- CrTi₄N₄ (I4/m): DFT (PBEsol) electronic density of states near the Fermi level (within about 0.4 eV) 0.399 states/eV per atom, spin polarisation in the vicinity of the Fermi level -8.48 %, maximum local spin moment 0.401 μB